## Cu(110) slab, initially bare, with Cl surface coverage of 5.6 atoms per square nanometre, removal of one surface atom as CuCl2(g), 0.72 nm² surface cell
r²SCAN+rVV10 results
remark: not checked against measurements; an upper bound
minimum removal energy over the sites sampled, any ligands coming from the surface: 5.09 eV

## gas-phase dissociative electron attachment e⁻ + SiH3Me → SiH3⁻ + CH3
B2GP-PLYP-D3(BJ)//ωB97X-D3(BJ) results
remark: not checked against measurements
thermochemical onset at 0 K: 2.43 eV

## InGaZnO<sub>4</sub> in the amorphous state, O atom (bonded to 2 In, 1 Ga and 1 Zn; 3.39 Å from the defect) at interstitial H (charge -1; as a hydroxyl; nearest metals Zn at 2.5 Å, Ga at 2.6 Å, Ga at 2.6 Å, Zn at 2.7 Å and In at 3.0 Å)
DFT (r2SCAN) results
remark: not checked against measurements; a learned potential made the glass; it may ionize in a larger cell; metals trap two of the electrons, and in HSE06 such forms are almost never as stable as charge +1; includes a lasting rearrangement of the glass; without the cell's charged background, about 0.2 eV higher per unit of positive charge; with the core hole its sign may differ
initial-state O 1s core-level binding energy shift relative to the O average in the defect-free film: 0.25 eV
initial-state O 1s core-level shift (CLS) from the same atom's binding energy in the pristine structure: 0.05 eV

## B-substituted Al<sub>0.67</sub>Sc<sub>0.33</sub>N in the layered hexagonal phase, kept flat, with B at 4.17% cation-site occupancy, fully relaxed, single Al<sub>30</sub>Sc<sub>16</sub>B<sub>2</sub>N<sub>48</sub> SQS
HSE06 on r²SCAN+rVV10 geometries results
remark: not checked against measurements
ΔE vs. wurtzite (B4): 111.2 meV per formula unit

## substitutional S at the Sc site 4.9 Å below the Al/Sc-terminated Al<sub>3</sub>Sc(111) surface, relaxed S position: off-site
BEEF-vdW on rescaled rev-vdW-DF2 geometries results
remark: the same calculation in rev-vdW-DF2 missed its lab check on pure metals
S_Sc defect formation energy with chemical potentials from gas-phase H<sub>2</sub>S minus H<sub>2</sub> for S and the elemental solid for Sc: 2.64 eV

## (2×1) Si(001) with H termination everywhere else, band of the umbrella of GeH3 bonded to Ge (one mode per cell) at the reacting site before the step GeH3* → GeH* + H2(g) (at the two atoms of one dimer (Ge-GeH3 and Ge-H)), cell area 2.4 nm²
r²SCAN+rVV10 results
remark: not checked against measurements; this method's intensities are noisy on Si and Ge, and weak ones by twofold or more
per-cell infrared absorption intensity for light polarized normal to the surface: 110 km/mol

## Mo(C<sub>6</sub>H<sub>6</sub>)<sub>2</sub> → Mo(C<sub>6</sub>H<sub>6</sub>) + C<sub>6</sub>H<sub>6</sub> (gas phase)
PBE0-D3(BJ)//ωB97X-D3(BJ) results
remark: not checked against measurements
bond cleavage energy at 0 K: 3.47 eV

## reaction Ru(EtCp)(dmpd)* → Ru(dmpd)* + (EtCp)* on Ru(0001) precovered with 3.8 NH per nm², 1.59 nm² cell, dmpd: 2,4-dimethylpentadienyl
harmonic transition-state theory on r²SCAN+rVV10//rev-vdW-DF2 results
remark: the same calculation in rev-vdW-DF2 missed its lab check on clean surfaces' barriers; any barrier to entering the layer is left out; the saddle is mainly another motion than the bond's breaking; may be too fast, as any rise to the separated fragments isn't counted
log10 of the reactive sticking probability at 300 °C, assuming no blocking by the layer: -3.9

## decomposition of surface-bound SiH<sub>4</sub> to surface-bound SiH<sub>3</sub> and H on Mo(110) with 4.5 coadsorbed N(CH<sub>3</sub>)<sub>2</sub> per nm², surface cell area 1.12 nm²
harmonic transition-state theory on RPBE//rev-vdW-DF2 results
remark: the layer rearranges into a higher form than its reference, and a lower one may exist
log10 of the reverse reaction rate per site in s⁻¹ at unit coverages and 300 °C: 3.6
log10 of the reactive sticking probability at 300 °C, assuming no blocking by the layer: -3.2

## SiO<sub>2</sub> in the amorphous state, one Ar atom, site of lowest insertion energy in one supercell, nearest atom of the unperturbed glass 3.56 Å from its center, tightest contact Ar–O 3.56 Å
r²SCAN+rVV10 results
remark: not checked against measurements; a learned potential made the glass
dissolution energy (referenced to the free gas, negative if favorable): -0.28 eV
zero-point energy correction to the solution energy: 0.00 eV

## hydroxylated monoclinic ZrO2(-111), with 4.5 bridging OH per nm², HfCl4 adsorbed on a full inhibitor layer of butanethiol (bound by BuSH + OH* → C4H9S* + H2O; 3.0 per nm²), 1.33 nm² cell
transition-state theory on ωB97M-V//r²SCAN+rVV10 results
remark: not checked against measurements; with estimated vibrations
Arrhenius E<sub>des</sub> for intact molecular desorption at 250 °C: 2.70 eV
log10 of the molecular desorption rate constant in s⁻¹ at 150 °C: -14.9
log10 of the molecular desorption rate constant in s⁻¹ at 250 °C: -8.7
log10 of the molecular desorption rate constant in s⁻¹ at 350 °C: -4.5

## gaseous GeClBr, name: bromochlorogermylene
PBE0-D3(BJ)//ωB97X-D3(BJ) results
vertical ionization energy: 10.03 eV

## L12 MgAg<sub>3</sub>
r²SCAN+SOC results
remark: not checked against measurements
square of the Drude plasma energy, (ħω_p)²: 79.5 eV²

## tantalum nitride (TaN) (P-62m), one H atom captured by the Ta monovacancy, energetically most favorable Ta site, H adjacent to 3 Ta and 6 N, including the cost of creating the vacancy, relative to gas-phase H<sub>2</sub> and elemental Ta
r²SCAN+rVV10 on rescaled r²SCAN geometries results
remark: not checked against measurements
heat of solution without zero-point correction: 2.91 eV
solution energy including r2SCAN zero-point energy: 3.01 eV

## SiHCl<sub>3</sub> on 1 ML OH-capped 4H-SiC(0001) (one OH atop each top Si), intact molecule, surface coverage 1.02 nm^-2
HSE06-D3//r²SCAN+rVV10 results
remark: not checked against measurements; an idealized termination
adsorption energy E<sub>ads</sub> (negative = exothermic): -0.42 eV

## bare Pt(111) slab, one impact of a neutral 14.3 eV Xe atom, θ<sub>i</sub> = 45° from the normal, impact parameters b<sub>1</sub> = 0.92 Å and b<sub>2</sub> = 1.05 Å (both top-layer Pt), T<sub>s</sub> = 0 K, at F<sub>max</sub> on the projectile
r²SCAN molecular dynamics results
remark: one trajectory, not a mean
force on the incident particle: 28.7 eV/Å
r<sub>NN</sub>(projectile–Pt): 1.95 angstrom
signed depth of the projectile from the uppermost host atom (positive downward): -1.81 angstrom
projectile kinetic energy: 5.71 eV

## gas-phase reaction Si(NMe2)3(NiPr2) → SiH(NMe2)3 + iPrN=CMe2
ωB97M-V//PBE0-D3(BJ) results
remark: not checked against measurements
ΔH<sub>rxn</sub> at 298 K: 126.7 kJ/mol
Gibbs free energy change of the reaction at 298 K and 1 bar: 59 kJ/mol
Gibbs free energy change of the reaction at 500 K and 1 bar: 15 kJ/mol
Gibbs free energy change of the reaction at 700 K and 1 bar: -29 kJ/mol

## gas-phase reaction MnCp2 + HF → MnCpF + CpH
transition-state theory on PBE0-D3(BJ) results
remark: not checked against measurements; a ground state's spin is unsure; the reactants first form a complex; the barrier from the reactants' complex may be much higher
log10 of the rate per molecule in s⁻¹ at a co-reactant partial pressure of 100 Pa and 200 °C: 3.5
log10 of the rate per molecule in s⁻¹ at a co-reactant partial pressure of 100 Pa and 300 °C: 3.3
log10 of the rate per molecule in s⁻¹ at a co-reactant partial pressure of 100 Pa and 400 °C: 3.2

## a-SiC:H (42 at.% H, Si<sub>40</sub>C<sub>44</sub>H<sub>60</sub>), one triplet O2 molecule
r²SCAN on r²SCAN+rVV10 geometries results
remark: not checked against measurements; the glass is a bond-switching model; the search can miss sites where the gas takes an electron or reacts; in some cells the gas is partly an ion, which semilocal DFT favours, or another electronic state may be lower
gas permeation barrier, taken as the maximum insertion energy along the easiest path through the glass with respect to the free gas (median of 5 supercells): 1.76 eV
overall diffusion barrier along the optimal minimum-energy path (MEP) through the glass, referenced to the lowest-energy site (5-cell median): 1.43 eV

## the reaction AlH2I* → AlH2* + I* on Al/Co-terminated CoAl(110)
RPBE//rev-vdW-DF2 results
remark: the saddle is mainly another motion than the bond's breaking
activation energy (E<sub>a</sub>) relative to the adsorbed reactant state: 0.90 eV
apparent activation barrier, referenced to the gas-phase reactant: -2.09 eV

## c-C5H5(a) + O(a) → c-[CCHCHCHCH](a) + OH(a) on W(110)
harmonic transition-state theory on RPBE//rev-vdW-DF2 results
log10(k<sub>f</sub>/s⁻¹) at 200 °C, per site at unit coverages: -1.8
log10(k<sub>f</sub>/s⁻¹) at 300 °C, per site at unit coverages: 0.8
log10(k<sub>f</sub>/s⁻¹) at 400 °C, per site at unit coverages: 2.7
log10 of the reverse reaction rate per site in s⁻¹ at unit coverages and 300 °C: 9.7

## free-standing (01-11) film of 6 cation layers cut from hexagonal (P-3m1) La2O3, indices referred to a 3.9 × 3.9 × 6.1 Å cell, in-plane lattice parameters optimized, as-cut areas used, clean surfaces
r²SCAN+rVV10 results
remark: this method missed its lab check
(d_1,2 − d<sub>bulk</sub>)/d<sub>bulk</sub> for cation planes numbered from the surface (mean over both sides of the slab): 0.2 %
(d_2,3 − d<sub>bulk</sub>)/d<sub>bulk</sub> for cation planes numbered from the surface (mean over both sides of the slab): 3.3 %
(d_3,4 − d<sub>bulk</sub>)/d<sub>bulk</sub> for cation planes numbered from the surface (mean over both sides of the slab): 1.5 %

## an isolated pair of neutral K and Tl atoms, lowest electronic state found, spin-unrestricted
scalar-relativistic r²SCAN results
number of unpaired electrons (n<sub>α</sub> − n<sub>β</sub>) at r = 0.7 Å: 2
number of unpaired electrons (n<sub>α</sub> − n<sub>β</sub>) at r = 0.8 Å: 2
number of unpaired electrons (n<sub>α</sub> − n<sub>β</sub>) at r = 0.9 Å: 2
number of unpaired electrons (n<sub>α</sub> − n<sub>β</sub>) at r = 1 Å: 2
number of unpaired electrons (n<sub>α</sub> − n<sub>β</sub>) at r = 1.1 Å: 2
number of unpaired electrons (n<sub>α</sub> − n<sub>β</sub>) at r = 1.2 Å: 2

## (Y,Gd):ZrO<sub>2</sub>, tetragonal P42/nmc, 6.25% Y plus 6.25% Gd cation-site substitution with compensating vacancies on 3.12% of O sites, fully relaxed, single Zr<sub>28</sub>Y<sub>2</sub>Gd<sub>2</sub>O<sub>62</sub> SQS
HSE06 on r²SCAN+rVV10 geometries results
remark: the same calculation in r2SCAN+rVV10 missed its lab check; a more distorted form of the stress-free polar phase is lower
energy relative to the polar orthorhombic Pca2_1 phase: -45.7 meV per formula unit